Simulation summary

At the DFT (r2SCAN) level, Cu2Sr2O5 [#55] (r2SCAN-relaxed structure, c < a < b) (remark: it has a gap, or nearly one, in some functional, so may be no metal) shows an areal ballistic conductance for transport normal to the (001) plane of 0.199 ×10¹⁵ S/m², an areal ballistic conductance for transport normal to the (100) plane of 0.101 ×10¹⁵ S/m², an areal ballistic conductance for transport normal to the (010) plane of 0.0773 ×10¹⁵ S/m², an areal ballistic conductance for transport normal to the (110) plane of 0.101 ×10¹⁵ S/m², an areal ballistic conductance for transport normal to the (101) plane of 0.179 ×10¹⁵ S/m² and an areal ballistic conductance for transport normal to the (011) plane of 0.190 ×10¹⁵ S/m².
According to r2SCAN+rVV10, Sn_1 on Mo(110) (remark: this method missed its lab check on metal adatoms) has an adatom adsorption energy, E_ads = E(slab+atom) − E(slab) − E(atom) of -4.646 eV.
At the transition-state theory on rev-vdW-DF2//r2SCAN+rVV10 level, the reaction Hf(NMe2)4 → Hf(NMe2)3* + NMe2* (Hf(NMe2)4 = tetrakis(dimethylamido)hafnium) at a full inhibitor layer of acetic acid (bound by AcOH + OH* → C2H3O2* + H2O; 5.6 per nm²) on Cu2O(100) slab with 5.6 bridge-bonded OH per nm² (native Cu oxide model) (1.43 nm² periodic slab, gas held at 10 Pa) (remark: not checked against measurements; a surface atom is drawn up, over an unknown barrier; from a constrained structure, not a true saddle; its electronic state is in doubt; with estimated vibrations) shows a log10(k/s⁻¹) from the adsorbed state at 250 °C of -8.3.
According to PBEsol on HSE06 geometries, a defect pair of oxygen-site nitrogen and gallium-site tin in IGZO [#10] (Ga and Zn ordered in rows, charge +1, spin 1/2, on the O site with 2 Ga and 2 Zn at a mean 2.03 Å, about C1 symmetry, nucleus: Zn with 3 O at 1.95 to 1.99 Å and 1 N at 1.98 Å, 1.98 Å from the atom with the most spin) (remark: the isotropic part lacks core polarization) has an a_iso(⁶⁷Zn) of -17.3 MHz and a b(⁶⁷Zn) (hyperfine convention A∥ = a + 2b) of -2.44 MHz.
At the DFT-PBEsol level, the band of the bend of OH bonded to two Al (the highest in wavenumber of 3 such; 8 modes per cell) at the reacting site before the step O-H* + HfI4 → O-HfI3* + HI on hydroxyl-covered (0001) face of alpha-Al2O3 with 15.3 bridged OH groups/nm² (lateral cell size 1.4 nm²) (remark: such values missed their lab check in r2SCAN+rVV10) shows a harmonic vibrational frequency (intensity-weighted average) of 902 1/cm.
At the DFT (r2SCAN) level, carbon in an interstitial position in monoclinic hafnium oxide (spin magnetic moments of 0 and 1 μB in charge states +2 and +1, respectively) (remark: such energies were too low in their lab check) shows an E_em^vert (e⁻ capture, initial q = +2) of 0.61 eV and a Franck-Condon photoionization energy for electron release from charge +1 of 3.45 eV.
At the CCSD(T)//ωB97X-D3(BJ) level, gas-phase negative ion formation via e⁻ + SrI2 → SrI⁻ + I (remark: not checked against measurements) shows a thermodynamic energy threshold E_thr at 0 K of 2.24 eV.
At the transition-state theory on r2SCAN+rVV10 level, the reaction [C2H6N]* + AlMe2(OiPr) → Me* + [C2H6N]AlMe(OiPr) (AlMe2(OiPr) = isopropoxodimethylaluminium) at a full inhibitor layer of bis(dimethylamino)dimethylsilane (bound by SiMe2(NMe2)2 → SiC4H12N* + C2H6N*; 1.3 per nm²) on clean tungsten (110) surface (1.48 nm² periodic slab, gas held at 10 Pa) (remark: not checked against measurements; from a constrained structure, not a true saddle; the separated products may be too high; the top may be a constrained point on the way into the layer; with estimated vibrations) shows a lg(r_net / s⁻¹) per site, competing pathways excluded, T = 150 °C of -10.3, a lg(r_net / s⁻¹) per site, competing pathways excluded, T = 250 °C of -8.6 and a lg(r_net / s⁻¹) per site, competing pathways excluded, T = 350 °C of -7.4.
At the RPBE//rev-vdW-DF2 level, the reaction Al(acac)(CH3)* → Al(CH3)* + acac* on Ru(10-15) (acac: acetylacetonate) (remark: this method puts whole depositions too far uphill) shows a reaction energy relative to isolated adsorbed species, without coadsorbate interactions of -0.47 eV.
According to DFT (r2SCAN), the polar Pca2₁ phase of ZrO2 with 6.25 cat.% Ba and compensating vacancies on 3.12% of O sites ((001) film, +2% epitaxial strain, one Zr30Ba2O62 SQS supercell) (remark: not checked against measurements) has a mean static dielectric constant at fixed strain of 35.2, a clamped out-of-plane dielectric constant of the film (static) of 45.1, a mean optical dielectric constant of 4.91, a κ along the long axis a (static, fixed strain) of 26.9, a κ along b (static, fixed strain) of 33.7 and a static dielectric constant along the polar c axis at fixed strain of 45.1.
At the ωB97M-V//ωB97X-D3(BJ) level, the gas-phase dissociation Mg(EtCp)2 → Mg(EtCp) + EtCp (remark: not checked against measurements) shows a bond dissociation energy at 0 K of 3.51 eV.
According to hybrid DFT (HSE06), a near-interface N dangling bond back-bonded to three Ga for SiO2 on polar Al0.25Ga0.75N faces (interface 2 (SiO2 on N-polar Al0.25Ga0.75N(000-1)), 1.1 Å into the Al0.25Ga0.75N) (remark: one site in one model; this method failed its lab check on Si and SiC) has a thermodynamic charge transition level ε(0/-1) referenced to the Al0.25Ga0.75N valence band maximum of 1.99 eV.
According to HSE06 on r2SCAN geometries, a Ga atom (bonded to 4 O at 1.81 to 1.89 Å) (the lower in coupling of 2 such) in amorphous indium gallium oxide with an atomic In:Ga ratio of 1:5 (melt-quench model no. 2, without defects) (remark: such values missed their lab check; a learned potential made the glass) has a ⁷¹Ga QCC (C_Q) of -15.4 MHz.
At the r2SCAN-D4/SMD//B3LYP-D4 level, the aqueous cleavage of the Si-O bond of SiH-O at a corner of the cage Si4O6, whose other corners bear H (a cluster model of hydrogen silsesquioxane) by H3PO4 (associative pathway, 3 additional explicit waters, etchant concentration 1 mol/L) (remark: this method missed its lab check) shows a G(reactant complex) − G(separated reactants) at 25 °C of 27.4 kJ mol⁻¹, a free energy of the adduct intermediate relative to the isolated reactants at 25 °C of 34.3 kJ mol⁻¹, a Gibbs free energy ΔG at 25 °C of the second transition state, involving cleavage of the Si–O bond and 2 hydrogen transfers, referenced to infinitely separated reactants of 33.1 kJ mol⁻¹ and a ΔG_PC relative to isolated reactants (T = 25 °C) of -64.9 kJ mol⁻¹.
According to HSE06-D3//r2SCAN+rVV10, WCl6 adsorbed on α-cristobalite SiO2(101) with 2.4 OSiMe3 and 2.4 OH per nm² (coverage 0.61 per nm², intact) (remark: not checked against measurements; one of several forms of this termination) has an energy of adsorption, negative when adsorption is favorable of -0.61 eV.
At the HSE06 on r2SCAN geometries level, vacancy-assisted silver migration in titanium carbide [#225] (on the Ti sublattice, in a pair with one Ti vacancy) (remark: not checked against measurements; a lower path may be missing; a hybrid on so coarse a k-mesh is unreliable in a metal; activation energies built on it missed their lab check) shows a barrier to long-range 3D migration of 6.19 eV and a highest transition-state energy among the impurity hops, referenced to the ground-state impurity–vacancy complex of 6.19 eV.
At the hybrid DFT (HSE06) level, silicon-site carbon in β-silicon nitride [#176] (ground-state structure at each charge state q) (remark: the supercell may bias an open shell's anisotropy; a charge isn't stable at this strain; not checked against measurements) shows a (+1/0) charge transition level above the VBM at -2% biaxial strain in the (001) plane of -0.254 eV.
At the RPBE ΔSCF on r2SCAN+rVV10 geometries level, an O atom (bonded to 2 H, and to Si of the surface) of intact adsorbed H2O on bare NiSi(010), in the setting Pnma, whose b is the shortest axis (coverage 0.89 per nm²) (remark: not checked against measurements; the thin slab distorts; the surface is metastable, as it has a lower form) shows a work-function-corrected O 1s binding energy shift vs. O with 2 bonded H neighbours in H2O vapour (Φ of the adsorbate-free surface added) of -1.21 eV.
At the scalar-relativistic Hartree-Fock level, a single gas-phase pair of neutral Si and Cd atoms (classical trajectories on the repulsive branch of the lowest potential curve found, at the stated c.m. energy) (remark: not checked against measurements) shows a momentum transfer cross-section σ_mt at a collision energy of 100 eV of 3.80 Å², a momentum transfer cross-section σ_mt at a collision energy of 300 eV of 2.34 Å², a momentum transfer cross-section σ_mt at a collision energy of 1000 eV of 1.19 Å² and a momentum transfer cross-section σ_mt at a collision energy of 3000 eV of 0.568 Å².
According to ωB97M-V//ωB97X-D3(BJ), the gas-phase dissociation C6F6⁻ → C6F5 + F⁻ (parent molecule: hexafluorobenzene) (remark: not checked against measurements) has an energy change on dissociation at 0 K of 2.40 eV.
According to RPBE ΔSCF on r2SCAN+rVV10 geometries, an Al atom (bonded to 3 C, and to 2 Ni and Al of the surface) of intact adsorbed AlEt3 on pristine NiAl (110) facet (at a coverage of 1.08/nm²) (remark: not checked against measurements) has a core-level Al 2p3/2 binding-energy shift (relative to Al bonded to 3 C in gaseous AlEt3, after adding the adsorbate-free surface's work function) of -1.87 eV.
According to r2SCAN+rVV10, antipolar orthorhombic (Pbca) Hf0.5Zr0.5O2 with Sc on 6.25% of the cation sites and compensating vacancies on 1.56% of the O sites (clamped to the polar phase's (111) plane at -1% biaxial strain, in its own lowest orientation, one quasi-random Hf15Zr15Sc2O63 cell) has an average effective coordination number of Sc of 6.3, a d_mean(Sc), bond length of 2.133 Å, an average effective coordination number of Hf of 6.8, a d_mean(Hf), bond length of 2.126 Å, an average effective coordination number of Zr of 6.7 and a d_mean(Zr), bond length of 2.138 Å.
According to harmonic transition-state theory on optB88-vdW//rev-vdW-DF2, the step in which adsorbed CHC and adsorbed O react to give adsorbed C2 and adsorbed OH on Cu(111) (remark: the same calculation in rev-vdW-DF2 missed its lab check on barriers) has a log10 k_fwd (s⁻¹ per site, unit coverages) at 200 °C of 4.9, a log10 k_fwd (s⁻¹ per site, unit coverages) at 300 °C of 6.4, a log10 k_fwd (s⁻¹ per site, unit coverages) at 400 °C of 7.4 and a log10 k_b (s⁻¹ per site, unit coverages) at 300 °C of 6.3.
At the r2SCAN-D4//ωB97X-D3(BJ) level, the gas-phase dissociative electron attachment e⁻ + Si(vinyl)Cl3 → SiCl3 + C2H3⁻ (remark: not checked against measurements) shows a thermodynamic energy threshold E_thr at 0 K of 3.48 eV.
At the PBE0-D3(BJ) level, the gas-phase reaction AsCl2 → AsCl + Cl shows a ΔH_diss(298 K) of the bond of 313.4 kJ mol⁻¹ and a reaction entropy at 298 K and 1 bar of 113 J/(mol K).
According to DFT (r2SCAN), a Zn atom (bonded to 4 O; 3.95 Å from the defect) at an O vacancy holding one H (charge +1; as H on metal; the missing O was bonded to 3 In; nearest metals In at 2.0 Å, In at 2.3 Å, In at 2.5 Å, Zn at 3.6 Å and In at 3.7 Å) in amorphous oxide with a metal composition of In:Ga:Zn = 3:1:2 (remark: such values missed their lab check; a learned potential made the glass) has a C_Q(⁶⁷Zn) of 20.9 MHz and an electric-field-gradient (EFG) asymmetry η of 0.59.
According to optB88-vdW//rev-vdW-DF2, the reaction CCHCHCCCO* → CCHCHCC* + CO* on Ir(211) (remark: not checked against measurements) has a reaction energy relative to isolated adsorbed species, without coadsorbate interactions of -1.45 eV.
According to rev-vdW-DF2, Ti in place of one Al atom in the top plane of the Al-terminated RuAl(100) surface (remark: this method missed its lab check on pure metals) has a Ti-for-Al substitution energy vs. solid titanium and aluminum of -0.19 eV and an energy of the impurity at this site relative to the same kind of site 5.8 Å deep (negative means more stable here) of 0.46 eV.
According to DFT (r2SCAN), a Si dangling bond with three Si back-bonds near the SiO2/Si0.75Ge0.25(001) interface, the Si0.75Ge0.25 strained to Si (0.8 Å into the Si0.75Ge0.25 from interface 2, total charge 0, reaction: Si• + H2 → Si-H + H) (remark: one path at one site in one model; the released atom ends up bonded, not free; an end point may not be fully relaxed; the same calculation in HSE06 missed its lab check) has an energy of the initial state with respect to the neutral dangling bond plus free H2 of 0.25 eV, an E_TS relative to neutral DB + H2(g) of 1.33 eV and a reaction energy referenced to isolated reactants, with the products fully separated of 1.29 eV.
According to r2SCAN+rVV10//rev-vdW-DF2, the reaction chain-C6* → 2 CCC* on Si-terminated MnP-type RhSi(011) (axes b < a < c) (chain-C6: a chain of bare carbon atoms) (remark: not checked against measurements) has a reaction energy relative to isolated adsorbed species, without coadsorbate interactions of 1.02 eV.
According to HISS, holes self-trapped as a peroxide in the +2 charge state in amorphous indium gallium oxide (In:Ga atomic ratio 2:1) (residing within a few Å of an O atom with states at the top of the valence band, original first shell: 1 Ga at 1.94 Å, 2 In at 2.14 and 2.14 Å) (remark: a learned potential made the glass; not checked against measurements, and a related check on crystals missed; one site in one model) has a transition level ε(2+/0) measured down from the CBM of 1.69 eV and a transition level ε(2+/0) measured from the VBM of 1.71 eV.
According to transition-state theory on r2SCAN+rVV10, the reaction Mo(NtBu)2(NMe2)2 → Mo(NtBu)2(NMe2)* + NMe2* (Mo(NtBu)2(NMe2)2 = bis(tert-butylimido)bis(dimethylamido)molybdenum) at a full inhibitor layer of aniline (bound by aniline → C6H6N* + ½ H2; 4.5 per nm²), less one molecule per cell, on TiN(100) (clean surface) (1.78 nm² periodic slab, gas held at 10 Pa) (remark: not checked against measurements; a higher saddle may lie on the way; from a constrained structure, not a true saddle; the inhibitors move aside, over an unknown barrier; with estimated vibrations) has a log10(A / s⁻¹) for the reaction from the adsorbed state at 250 °C of 8.6 and a log10(k/s⁻¹) from the adsorbed state at 250 °C of -19.1.